Calculated properties

[SCAN] Ba3CaFeRuO9 [#156]: maximum atom-resolved spin moment = 2.318 μ_B
[EV93] GdCuO2 [#194]: maximum atom-resolved spin moment = 6.735 μ_B
[r²SCAN] SrCu3O4 [Cmmm], -0.5% uniaxial strain along [010]: maximum atom-resolved spin moment = 0.573 μ_B, strain energy Es = 0.296 meV/atom, σ_uniaxial (tensile > 0) = -1.433 GPa
[HSE06] Li3EuBi2S6 [#12]: maximum atom-resolved spin moment = 6.124 μ_B
[r²SCAN+rVV10] monoclinic manganese metavanadate: maximum atom-resolved spin moment = 4.105 μ_B
[r²SCAN+rVV10] CdI2-type vanadium diiodide: maximum atom-resolved spin moment = 2.814 μ_B
[LDA] Cs2NaMoF6 [Fm-3m]: maximum atom-resolved spin moment = 2.380 μ_B
[PBEsol] Mg3Mn3Se4Te2 [P3m1] (remark: not the ground state): maximum atom-resolved spin moment = 4.350 μ_B
[OFR2] Ba2CrSbSO5 [I4mm]: maximum atom-resolved spin moment = 2.773 μ_B
[AM05] Ba2OsBiO6 [#148], P = 6 GPa (remark: not the ground state): maximum atom-resolved spin moment = 1.959 μ_B
[HSE06] stannite Cu2CoGeSe4: maximum atom-resolved spin moment = 2.413 μ_B
[r²SCAN] CaV2O5 [#59]: maximum atom-resolved spin moment = 0.768 μ_B